First-principles data

- MnGeS3 (P21/c): r2SCAN+rVV10 bulk modulus B_0 20 GPa
- Mg3NbRh4 (Pmmm): r2SCAN (remark: metallic, and in good metals electrons carry most of the heat) B/G 2.04, speed of sound (longitudinal) 5.47 km s⁻¹, transverse elastic wave velocity v_t 2.98 km s⁻¹, average acoustic velocity 3.32 km s⁻¹, Debye temperature 400 K, minimal lattice thermal conductivity (k_min) 1.0 W/mK
- tetragonal LaRh2Zn9 (I41/amd, #141): r2SCAN distance between the nearest rhodium and zinc atoms 2.57 angstrom, distance between the nearest lanthanum and zinc atoms 3.31 angstrom
- tetragonal La2ThRe2N6 (I4/mmm, #139): r2SCAN reflectance dip wavelength 580 nm, minimum reflectance of the dip 27 %
- monoclinic Sc3Rh2Si4 (C2/m, #12): r2SCAN plasma frequency 2.82 eV, √⟨v_F²⟩ 3.09 ×10⁵ m/s, ρλ 20.9 ×10⁻¹⁶ Ω m², minimum unscreened plasma frequency 1.81 eV, ω_p,max 3.26 eV, resistivity scaling figure of merit ρλ for the best axis 14.5 ×10⁻¹⁶ Ω m²
- tetragonal Sc3Ga2Al (P4/mmm, #123): r2SCAN real dielectric function ε_1(633 nm) -1.7, dielectric loss factor ε″ at 633 nm wavelength 28
- Ga4GeS7 (Pc): r2SCAN shifted to the HSE06 gap direct optical absorption onset E_onset at 1 μm⁻¹ 3.53 eV, computed absorption edge offset above E_g 0.26 eV, direct optical absorption onset E_onset at 10 μm⁻¹ 3.91 eV, α_dir(589 nm) 0.00 per μm, photovoltaic efficiency limit of a 0.5 μm film from direct optical transitions 1.3 %
- triclinic C26H24Cl2N8NiO10S2 (P-1, #2): r2SCAN+rVV10 saturation magnetization 0.031 T
- orthorhombic Ti4Ir3Zn (Fmmm, #69): r2SCAN absorption cross section per unit volume of a small sphere in water from 400 to 700 nm 12 μm²/μm³, absorption cross section per unit volume of a small sphere in water from 700 to 1350 nm 4.2 μm²/μm³
- monoclinic Li2Tl2USe4 (C2/m, #12): r2SCAN+rVV10 magnitude of m_s(U) with SOC 1.88 μ_B, net spin magnetic moment including spin–orbit interaction 1.92 μB per formula unit
- trigonal Rb2Y2Te3S (P3m1, #156): r2SCAN+rVV10 energy separation between the two highest valence bands 0.00 eV
- C8H20N2O2S (C2/c): r2SCAN+rVV10 volume 8.3 Å³/atom
- rhombohedral Ba2CuZn6Al (R-3m, #166): r2SCAN EFG V_zz (Al) 0.85 ×10²¹ V/m², asymmetry parameter of the electric field gradient at Al 0.00, absolute value of eQV_zz/h at the aluminum nucleus 3.02 MHz, highest ν_NQR(Al) 0.906 MHz
- monoclinic FrTlSb (C2/m, #12): r2SCAN+SOC spin-orbit-induced spin splitting in the valence band 0.00 meV, valence-band linear Rashba/Dresselhaus spin-splitting coefficient 0.00 eV Å, conduction band spin-splitting energy 0.00 meV, coefficient α of the linear-in-k spin splitting in the conduction band 0.00 eV Å
- BaCuMgSe3 (Cmcm): r2SCAN E_f -1.29 eV/atom
- FeAs3O9 (Cc): HSE06 maximum absolute site-projected moment within Fe spheres 4.10 μ_B
- monoclinic CsNpSe2F (P21/m, #11): r2SCAN+rVV10 computed energy gap 1.00 eV
- triclinic Ge13Si16P3 (P1, #1): r2SCAN average net Bader charge per Ge atom -0.13 e, average net Bader charge per Si atom 0.33 e, average net Bader charge per P atom -1.20 e
- trigonal RbBiHgF6 (P312, #149): r2SCAN shifted to the HSE06 gap n(0) 1.56, high-frequency dielectric constant 2.43, optical constant n at 589 nm 1.58, birefringence in the long-wavelength limit 0.064, optical anisotropy Δn (589 nm) 0.072, Abbe no. 34
- cubic TiFePdGa (F-43m, #216): r2SCAN 3d-projected electron count per Ti site in the occupied bands 2.8, band center ε_3d − E_F of occupied Ti states -2.11 eV, 3d-projected electron count per Fe site in the occupied bands 6.9, band center ε_3d − E_F of occupied Fe states -1.75 eV, 4d-projected electron count per Pd site in the occupied bands 9.2, band center ε_4d − E_F of occupied Pd states -4.21 eV
- monoclinic Si6O7Cl10 (P21/m, #11): r2SCAN+rVV10 effective mass of holes in the b direction 2.9 m_0, hole effective mass at 18° from [101] 3.1 m_0, effective mass of holes in the [10−1] direction 16 m_0
- orthorhombic Ca2Al3O5(OH)3 (Cmce, #64): HSE06 computed direct gap E_g^dir 6.43 eV, computed band gap including spin-orbit coupling 6.34 eV
- triclinic MoC4O4F6 (P-1, #2): r2SCAN+U+rVV10 EFG V_zz (Mo) -4.11 ×10²¹ V/m², asymmetry parameter of the electric field gradient at Mo 0.90, absolute value of eQV_zz/h at the molybdenum nucleus 2.19 MHz, highest ν_NQR(Mo) 0.587 MHz
- monoclinic La5YS6 (C2/m, #12): r2SCAN elastic stiffness C11 140 GPa, elastic stiffness C12 48.2 GPa, elastic stiffness C13 70.1 GPa, elastic stiffness C22 141 GPa, elastic stiffness C23 70.1 GPa, elastic stiffness C33 118 GPa
- tetragonal CeMn2UO8 (I-4, #82): r2SCAN+SOC spin magnetization μ₀M 0.64 T
- orthorhombic YMgIr (Pnma, #62): r2SCAN imaginary part of the dielectric constant due to interband transitions at 3 eV 15, imaginary part of the dielectric constant due to interband transitions at 5 eV 5.6
- Sr3Mg4Ag4 (Immm): r2SCAN T_lum (film thickness 10 nm) 42 %, spectral extent of optical hyperbolicity 0.00 eV, mean imaginary dielectric constant ε₂ due to interband transitions at wavelengths of 800 to 2500 nm 47
- rhombohedral Mg4Pd5Bi4 (R3m, #160): r2SCAN density of states at the Fermi level 0.34 per eV per atom
- tetragonal Ba2AgGa4Al3 (P-4m2, #115): r2SCAN average QTAIM atomic volume of Ba 26.3 Å3, average QTAIM atomic volume of Ag 23.5 Å3, average QTAIM atomic volume of Ga 25.9 Å3, average QTAIM atomic volume of Al 16.3 Å3
- tetragonal FeIrAl2 (I4/mmm, #139): r2SCAN (remark: metallic, and in good metals electrons carry most of the heat) B/G 1.65, speed of sound (longitudinal) 6.07 km s⁻¹, transverse elastic wave velocity v_t 3.51 km s⁻¹, average acoustic velocity 3.90 km s⁻¹, Debye temperature 496 K, minimal lattice thermal conductivity (k_min) 1.3 W/mK
- orthorhombic La3YCu2 (Pmc21, #26): r2SCAN computed energy gap 0.00 eV
- tetragonal Ti5GaTe2 (I4/mcm, #140): r2SCAN 5s-projected electron count per Te site in the occupied bands 1.6, band center ε_5s − E_F of occupied Te states -13.31 eV, 5p-projected electron count per Te site in the occupied bands 4.3, band center ε_5p − E_F of occupied Te states -5.22 eV